Compound & System & Method & Remark & Result \\
\hline
OH-terminated amorphous SiO₂ (4.1 OH nm⁻²) & reaction O-H* + Ru(EtCp)2 → O-Ru(EtCp)* + EtCpH (Ru(EtCp)2 = bis(ethylcyclopentadienyl)ruthenium) at a full inhibitor layer of trimethoxy(propyl)silane (bound by Si(nPr)(OMe)3 + H* → SiC5H13O2* + CH4O; 2.8 per nm²), less one molecule per cell,, cell footprint 1.45 nm², gas pressure set to 10 Pa & transition-state theory on r²SCAN+rVV10 & not checked against measurements; one patch of a glass that a learned potential made; the slab has a lower form; with estimated vibrations & Arrhenius activation energy Ea with the adsorbed state as initial state, T = 250 °C 2.37 eV; log₁₀ of the Arrhenius prefactor for the surface reaction starting from the adsorbed state, in s⁻¹, at 250 °C 11.1; log10 of the rate constant from the adsorbed state in s⁻¹ at 250 °C -11.8; log10 of the rate constant of the reverse reaction in s⁻¹ at 250 °C 5.0; kB T² d ln k_des/dT for the gaseous product at 250 °C 1.30 eV; log10 of the pre-exponential factor for product desorption in s⁻¹ at 250 °C 17.7 \\
OH-terminated amorphous HfO₂ (6.7 OH nm⁻²) & reaction O-H* + Hf(OtBu)4 → O-Hf(OtBu)3* + tBuOH (Hf(OtBu)4 = tetrakis(tert-butoxo)hafnium) at a full inhibitor layer of (dimethylamino)trimethylsilane (bound by SiMe3(NMe2) + H* → SiC3H9* + C2H7N; 2.5 per nm²), less one molecule per cell,, cell footprint 1.19 nm², gas pressure set to 10 Pa & transition-state theory on optB88-vdW//r²SCAN+rVV10 & not checked against measurements; crowded by its periodic images; one patch of a glass that a learned potential made; with estimated vibrations & Arrhenius activation energy Ea with the adsorbed state as initial state, T = 250 °C 1.47 eV; log10 of the rate constant from the adsorbed state in s⁻¹ at 250 °C -4.1 \\
bare W(110) & reaction Hf(OtBu)4 → C16H35HfO4* + H* (by C-H scission; Hf(OtBu)4 = tetrakis(tert-butoxo)hafnium) at a full inhibitor layer of acetic acid (bound by AcOH → C2H3O2* + ½ H2; 7.4 per nm²), less one molecule per cell,, 1.48 nm² cell, gas at 10 Pa & transition-state theory on r²SCAN+rVV10 & not checked against measurements; a higher saddle may lie on the way; with estimated vibrations & Arrhenius activation energy Ea with the adsorbed state as initial state, T = 250 °C 2.83 eV; log₁₀ of the Arrhenius prefactor for the surface reaction starting from the adsorbed state, in s⁻¹, at 250 °C 9.7; log10 of the rate constant from the adsorbed state in s⁻¹ at 250 °C -17.5; log10 of the rate constant of the reverse reaction in s⁻¹ at 250 °C 12.5; log10 of the reactive sticking probability at 250 °C -33.3 \\
bare (111) face of copper & reaction HfCp(NMe2)3 → C11H22HfN3* + H* (by C-H scission; HfCp(NMe2)3 = (cyclopentadienyl)tris(dimethylamido)hafnium) at a full inhibitor layer of ethanethiol (bound by EtSH → C2H5S* + ½ H2; 6.1 per nm²), less one molecule per cell,, cell footprint 1.48 nm², gas pressure set to 10 Pa & transition-state theory on r²SCAN+rVV10 & not checked against measurements; the inhibitors move aside, over an unknown barrier; with estimated vibrations & Arrhenius activation energy Ea with the adsorbed state as initial state, T = 250 °C 1.45 eV; log₁₀ of the Arrhenius prefactor for the surface reaction starting from the adsorbed state, in s⁻¹, at 250 °C 12.7; log10 of the rate constant from the adsorbed state in s⁻¹ at 250 °C -1.2; log10 of the reactive sticking probability at 250 °C -13.9 \\
TiN (100), bare & reaction [C4H11O3Si]* + Ru(tmm)(CO)3 → [C4H11O3Si]Ru(tmm)(CO)2* + CO (Ru(tmm)(CO)3 = tricarbonyl(trimethylenemethane)ruthenium) at a full inhibitor layer of butyltrihydroxysilane (bound by Si(nBu)(OH)3 → SiC4H11O3* + ½ H2; 5.6 per nm²), cell footprint 1.78 nm², gas pressure set to 10 Pa & transition-state theory on r²SCAN+rVV10 & not checked against measurements; from a constrained structure, not a true saddle; its electronic state is in doubt; with estimated vibrations & Arrhenius activation energy Ea with the adsorbed state as initial state, T = 250 °C 8.03 eV; log₁₀ of the Arrhenius prefactor for the surface reaction starting from the adsorbed state, in s⁻¹, at 250 °C 11.3; log10 of the rate constant from the adsorbed state in s⁻¹ at 250 °C -66.1 \\
bare (0001) face of ruthenium & reaction Ru(chd)(CO)3 → C9H7O3Ru* + H* (by C-H scission; Ru(chd)(CO)3 = tricarbonyl(1,3-cyclohexadiene)ruthenium) at a full inhibitor layer of butanal (bound by butanal → C4H7O* + ½ H2; 3.8 per nm²), less one molecule per cell,, cell footprint 1.57 nm², gas pressure set to 10 Pa & transition-state theory on rev-vdW-DF2//r²SCAN+rVV10 & not checked against measurements; an unconfirmed saddle; the inhibitors move aside, over an unknown barrier; with estimated vibrations & Arrhenius activation energy Ea with the adsorbed state as initial state, T = 250 °C 0.58 eV; log10 of the rate constant from the adsorbed state in s⁻¹ at 250 °C 7.5; log10 of the rate constant of the reverse reaction in s⁻¹ at 250 °C -0.6; log10 of the reactive sticking probability at 250 °C -8.4 \\
OH-terminated amorphous Al₂O₃ (7.2 OH nm⁻²) & reaction O-H* + CoCp(CO)2 → O-Co(CO)2* + CpH (CoCp(CO)2 = dicarbonyl(cyclopentadienyl)cobalt), cell footprint 1.11 nm², gas pressure set to 10 Pa & transition-state theory on optB88-vdW//r²SCAN+rVV10 & r2SCAN+rVV10 missed its lab check on sticking probabilities; includes a surface proton's move; one patch of a glass that a learned potential made; the slab has a lower form & Arrhenius activation energy Ea with the adsorbed state as initial state, T = 250 °C 1.15 eV; log10 of the rate constant from the adsorbed state in s⁻¹ at 250 °C 1.8 \\
amorphous Si₃N₄ with 4.3 NH₂ and 4.3 NH per 100 Å² of surface & reaction N-H* + MoCl5 → N-MoCl4* + HCl at a full inhibitor layer of acetic acid (bound by AcOH + NH2* → C2H3O2* + NH3; 4.3 per nm²), cell footprint 1.16 nm², gas pressure set to 10 Pa & transition-state theory on HSE06-D3(BJ)//r²SCAN+rVV10 & not checked against measurements; a higher saddle may lie on the way; from a constrained structure, not a true saddle; its edge-sharing tetrahedra may be unusually reactive; one patch of a glass that a learned potential made; the slab has a lower form; with estimated vibrations & Arrhenius activation energy Ea with the adsorbed state as initial state, T = 400 °C 0.27 eV; log10 of the rate constant from the adsorbed state in s⁻¹ at 400 °C 11.1; log10 of the reactive sticking probability at 400 °C -1.8 \\
bare Mo(110) & reaction [C4H9S]* + TaCl5 → Cl* + [C4H9S]TaCl4* at a full inhibitor layer of butanethiol (bound by BuSH → C4H9S* + ½ H2; 5.9 per nm²), less one molecule per cell,, 1.54 nm² cell, gas at 10 Pa & transition-state theory on optB88-vdW//r²SCAN+rVV10 & not checked against measurements; from a constrained structure, not a true saddle; its electronic state is in doubt; the adsorbed precursor is ionized, so this holds only at about one per cell; the top may be a constrained point on the way into the layer; with estimated vibrations & Arrhenius activation energy Ea with the adsorbed state as initial state, T = 400 °C 1.48 eV; log10 of the rate constant from the adsorbed state in s⁻¹ at 400 °C 1.6 \\
AlN(0001) with θ(NH₂) = 0.75 and θ(NH₃) = 0.25 per top-layer Al atom & reaction N-H* + Ru(acac)3 → N-Ru(acac)2* + Hacac (Ru(acac)3 = tris(acetylacetonato)ruthenium), cell footprint 1.00 nm², gas pressure set to 10 Pa & transition-state theory on r²SCAN+rVV10 & this method missed its lab check on sticking probabilities; a higher saddle may lie on the way; crowded by its periodic images; the polar slab has an unscreened field & Arrhenius activation energy Ea with the adsorbed state as initial state, T = 250 °C 1.22 eV; log₁₀ of the Arrhenius prefactor for the surface reaction starting from the adsorbed state, in s⁻¹, at 250 °C 11.9; log10 of the rate constant from the adsorbed state in s⁻¹ at 250 °C 0.2; log10 of the rate constant of the reverse reaction in s⁻¹ at 250 °C 11.1; log10 of the reactive sticking probability at 250 °C -12.7 \\
bare C54-TiSi2(001) & reaction MoO2Cl2 → MoO2Cl* + Cl* at a full inhibitor layer of ethanol (bound by EtOH → C2H5O* + H*; 5.1 per nm²), less one molecule per cell,, 1.57 nm² cell, gas at 10 Pa & transition-state theory on optB88-vdW//r²SCAN+rVV10 & not checked against measurements; an unconfirmed saddle; other bonds change too; the inhibitors move aside, over an unknown barrier; the slab has a lower form; with estimated vibrations & Arrhenius activation energy Ea with the adsorbed state as initial state, T = 400 °C 0.79 eV; log10 of the rate constant from the adsorbed state in s⁻¹ at 400 °C 7.3; log10 of the rate constant of the reverse reaction in s⁻¹ at 400 °C 3.7; base-10 logarithm of the per-site forward rate in s⁻¹ at 400 °C, assuming no reverse reaction 4.2 \\
bare Pt(111) & reaction Ru(tmm)(CO)3 → Ru(tmm)(CO)2* + CO* (Ru(tmm)(CO)3 = tricarbonyl(trimethylenemethane)ruthenium) at a full inhibitor layer of (dimethylamino)trimethylsilane (bound by SiMe3(NMe2) → SiC5H14N* + ½ H2; 1.8 per nm²), 1.67 nm² cell, gas at 10 Pa & transition-state theory on optB88-vdW//r²SCAN+rVV10 & not checked against measurements; from a constrained structure, not a true saddle; the inhibitors move aside, over an unknown barrier; the top may be a constrained point on the way into the layer; with estimated vibrations & Arrhenius activation energy Ea with the adsorbed state as initial state, T = 250 °C 1.13 eV; log10 of the rate constant from the adsorbed state in s⁻¹ at 250 °C 1.2; log10 of the rate constant of the reverse reaction in s⁻¹ at 250 °C -8.8; log10 of the reactive sticking probability at 250 °C -11.2 \\
Cu₂O(100) with 5.6×10¹⁴ cm⁻² bridging OH (copper native oxide model) & reaction [C4H9S]* + Ru(EtCp)2 → EtCp* + [C4H9S]Ru(EtCp) (Ru(EtCp)2 = bis(ethylcyclopentadienyl)ruthenium) at a full inhibitor layer of butanethiol (bound by BuSH + OH* → C4H9S* + H2O; 5.6 per nm²), cell footprint 1.43 nm², gas pressure set to 10 Pa & transition-state theory on HSE06-D3(BJ)//r²SCAN+rVV10 & not checked against measurements; a surface atom is drawn up, over an unknown barrier; an inhibitor lifts off the surface, over an unknown barrier; crowded by its periodic images; from a constrained structure, not a true saddle; with estimated vibrations & Arrhenius activation energy Ea with the adsorbed state as initial state, T = 250 °C 6.77 eV; log10 of the rate constant from the adsorbed state in s⁻¹ at 250 °C -51.2 \\
Si(110), with one H on each top Si atom & reaction Si-H* + PH2(tBu) → Si-PH(tBu)* + H2 (PH2(tBu) = (tert-butyl)phosphine), 1.25 nm² cell, gas at 10 Pa & transition-state theory on HSE06-D3(BJ)//r²SCAN+rVV10 & r2SCAN+rVV10 missed its lab check on sticking probabilities; with estimated vibrations & Arrhenius activation energy Ea with the adsorbed state as initial state, T = 250 °C 1.83 eV; log10 of the rate constant from the adsorbed state in s⁻¹ at 250 °C -5.6; log10 of the rate constant of the reverse reaction in s⁻¹ at 250 °C -5.2; log10 of the reactive sticking probability at 250 °C -18.8 \\